{"formula": "B2 AlIr", "xc": "DFT-PBE", "bulk modulus [GPa]": 237}
{"formula": "trigonal Si5Sn", "sg": "P3m1, No. 156", "xc": "DFT-PBE", "bulk modulus [GPa]": 73}
{"formula": "orthorhombic BiCuH4", "sg": "Cmmm, No. 65", "xc": "SevenNet-l3i5 (machine-learned potential)", "remark": "doubtful: it relaxed to a cell whose proportions differ from the given one's by over 8%", "bulk modulus [GPa]": 65}
{"formula": "RbKLa2S4", "sg": "C2/m", "xc": "PET-OMat-S+D3(BJ) (machine-learned potential)", "bulk modulus [GPa]": 40}
{"formula": "monoclinic ordered Sn0.75Ge0.25O2", "sg": "P2/m, No. 10", "xc": "DFT-PBE", "bulk modulus [GPa]": 180}
{"formula": "orthorhombic ordered Sn0.5Ge0.25Si0.25", "sg": "Pmm2, No. 25", "xc": "DFT (LDA)", "bulk modulus [GPa]": 60}
{"formula": "rhombohedral Bi2FeO6Sc", "sg": "R3, No. 146", "xc": "PET-OMat-S (machine-learned potential)", "bulk modulus [GPa]": 103}
{"formula": "α-Al", "lab value": "bulk modulus = 76 GPa (polycrystal, average value)", "xc": "DFT-PBEsol", "bulk modulus [GPa]": 83}